DFT results

We ran WC on Au substituting for Ru in ScRuAl5 [P4/mmm] (1 in 4) (remark: doubtful: it includes the strain energy of another functional's geometry) and found that its substitutional energy is 0.63 eV.
We ran PBEsol on a chromium substitutional on gold (Cr_Au) in A15 Ta3Au (1 in every 8 substituted) and found that its substitutional energy is -0.24 eV.
We ran PBEsol on a copper substitutional on silver (Cu_Ag) (site 2 of 2) in BaAg2SnS3Se [P1] (1 in every 8 substituted) and found that its substitutional energy is -0.03 eV.
When a magnesium substitutional on scandium (Mg_Sc) in Cs2ScCl5 [P4/mmm] (1 in every 4 substituted) is calculated with vdW-DF2 (remark: doubtful: it includes the strain energy of another functional's geometry), the substitutional energy is 3.64 eV.
When Sn substituting for Mg (next to 2 Cu, 2 La and 8 Mg) in Mg4LaCu [P-62m] (1 in 24) is calculated with MACE-MPA-0 (machine-learned potential), the substitutional energy is -0.95 eV.
When a germanium substitutional on aluminum (Ge_Al) in TiMo6Al [Pm-3] (1 in every 4 substituted) is calculated with PBEsol, the substitutional energy is 0.17 eV.
We ran LDA on a cadmium substitutional on zinc (Cd_Zn) in LaZnIn [P6_3mc] (1 in every 8 substituted) (remark: doubtful: it includes the strain energy of another functional's geometry) and found that its substitutional energy is -0.05 eV.
We ran PET-OMat-S (machine-learned potential) on a silver substitutional on palladium (Ag_Pd) in LaYPd2 [P4/mmm] (1 in every 16 substituted) and found that its substitutional energy is 1.12 eV.
We ran r2SCAN on a molybdenum substitutional on tantalum (Mo_Ta) in Tl3TaS4 [I-43m] (1 in every 4 substituted) and found that its substitutional energy is 2.33 eV.
We ran MACE-MPA-0 (machine-learned potential) on a mercury substitutional on indium (Hg_In) (12-fold site) in LaFeIn5 [P4/mmm] (1 in every 20 substituted) (remark: not the ground state) and found that its substitutional energy is 0.21 eV.
We ran mBEEF on As substituting for Te (site 1 of 7) in HgZn6Te7 [P1] (1 in 14) (remark: doubtful: it includes the strain energy of another functional's geometry) and found that its substitutional energy is 1.06 eV.
When Ba substituting for Sr in SrNbNO2 [P4mm] (1 in 8) is calculated with r2SCAN, the substitutional energy is 0.09 eV.
When Cd substituting for As (6-fold site) in As2SSe2 [C2/m] (1 in 12) is calculated with r2SCAN+D3(BJ), the substitutional energy is -0.63 eV.
We ran r2SCAN+SOC on P substituting for Bi in tetragonal scheelite BiVO4 [I41/a] (1 in 4) and found that its substitutional energy is 0.13 eV.
When Pb substituting for Nb in L12 NbRu3 [Pm-3m] (1 in 8) is calculated with rev-vdW-DF2 (remark: doubtful: it includes the strain energy of another functional's geometry), the substitutional energy is 2.76 eV.
We ran r2SCAN on a sulfur substitutional on nitrogen (S_N) (next to 1 Ge and 2 Si) in GeSiN2O [Pmm2] (1 in every 16 substituted) and found that its substitutional energy is 2.45 eV.
When Si substituting for Mo in 3R-MoS2 [R3m] (1 in 12) is calculated with r2SCAN+D3(BJ), the substitutional energy is 4.28 eV.
We ran PBEsol on a rhenium substitutional on gold (Re_Au) in B11 TiAu (1 in every 16 substituted) and found that its substitutional energy is 1.77 eV.
When a molybdenum substitutional on bismuth (Mo_Bi) (site 2 of 3) in Sc3Bi2Se [C2/m] (1 in every 12 substituted) is calculated with r2SCAN+SOC (remark: doubtful: it includes the strain energy of another functional's geometry), the substitutional energy is 2.75 eV.
We ran r2SCAN on a niobium substitutional on tungsten (Nb_W) in WTi2O6 [C222] (1 in every 4 substituted) (remark: doubtful) and found that its substitutional energy is -2.95 eV.
When As substituting for Se (site 2 of 2) in NbSe2 [Cm] (1 in 24) is calculated with HSE06+D3(BJ), the substitutional energy is 1.39 eV.
We ran LAK on a selenium substitutional on sulfur (Se_S) (site 2 of 3) in Sr2Hf3S8 [C2/m] (1 in every 16 substituted) (remark: doubtful: it includes the strain energy of another functional's geometry) and found that its substitutional energy is 0.59 eV.
We ran SevenNet-l3i5 (machine-learned potential) on an oxygen substitutional on carbon (O_C) (site 1 of 2) in TaNb2CN2 [P3m1] (1 in every 8 substituted) and found that its substitutional energy is -2.11 eV.
We ran PBEsol on an arsenic substitutional on tellurium (As_Te) (site 2 of 5) in ordered Ga1.5Al0.5Se0.5Te2.5 [Cm] (1 in every 15 substituted) and found that its substitutional energy is 0.51 eV.